First-principles data

crystal & system & functional & remark & result \\
\hline
substitutional chlorine impurity (Cl_O) in an amorphous oxide of In and Zn in the atomic ratio 1:1 & at an O site originally bonded to In at 2.08 Å, In at 2.12 Å, In at 2.15 Å, Fermi level at the conduction band minimum, against ½Cl2 and ½O2 & HSE06 (relaxed in HSE06) & a learned potential made the glass; not checked against measurements; one site in one model; may include the glass's own relaxation; includes a lasting rearrangement of the glass & formation energy in charge state +1 1.05 eV \\
C_i point defect near the interface of a-HfO$_{2}$ on a-InGaZn$_{4}$O$_{7}$ & 0.4 Å into the amorphous HfO2 from interface 2, bonded to 3 O at charge +4, bonded to 2 O + 1 Zn at charge +2, Fermi level at the VBM of amorphous InGaZn4O7, against graphite & HSE & one site in one model; not checked against measurements & defect formation energy in charge state +2 -3.18 eV \\